amorphous Ga-Zn oxide (Ga:Zn = 5:1), Ga atom (bonded to 5 O at 1.89 to 1.97 Å), defect-free, quenched sample 3 / r²SCAN with semicore states (remark: such values missed their lab check; a learned potential made the glass) / quadrupole coupling C_Q of ⁷¹Ga: 19.0 MHz
amorphous In-Ga oxide (In:Ga = 1:5), Ga atom (bonded to 5 O; 2.32 Å from the defect) at an O vacancy (charge +2; the missing O was bonded to 4 Ga; nearest metals Ga at 2.2 Å, Ga at 2.3 Å, Ga at 3.1 Å, Ga at 3.1 Å and Ga at 3.1 Å) / LAK on r²SCAN geometries (remark: such values missed their lab check; a learned potential made the glass; includes a lasting rearrangement of the glass) / quadrupole coupling C_Q of ⁷¹Ga: -20.4 MHz